Simulation summary

The neutral point defect V_Ga in ordered Ga0.5Al0.5N (space group P3m1, trigonal) (36-atom cell) was studied in PW91, where its total spin moment per cell equals 3 μ_B and its largest atomic spin magnetic moment equals 0.638 μ_B.
GaInO3 (space group R-3, rhombohedral) was studied in r2SCAN meta-GGA (remark: doubtful: it includes the strain energy of another functional's geometry), where its formation enthalpy equals -1.93 eV atom⁻¹.
Within DFT (PBEsol), the (110) surface of RuIr (space group P4/mmm) (7.6 Å film) is found to have an average nearest-neighbor distance of 2.579 Å, a slab thickness between the outermost nuclei of 5.544 Å and a minimum distance between any two atoms of 2.570 Å.
The point defect Mo_Bi in BiF5 (space group I4/m, tetragonal) (1 in 4) was studied in PBE+D3(BJ), where its total spin moment per cell equals 0.926 μ_B and its largest atomic spin magnetic moment equals 0.149 μ_B.